LDA predicts that TiSi3C4 (P-4m2) (remark: doubtful: it includes the strain energy of another functional's geometry) has a ΔH_f of -0.14 eV atom⁻¹. r²SCAN+rVV10 gives Zn5S4Se (Imm2) (remark: doubtful: it includes the strain energy of another functional's geometry) a ΔH_f of -0.98 eV atom⁻¹. LDA gives SrCa2Sb2 (P-3m1) a ΔH_f of -1.08 eV atom⁻¹. LDA predicts that Hf2RuN (Immm) has a ΔH_f of -0.83 eV atom⁻¹.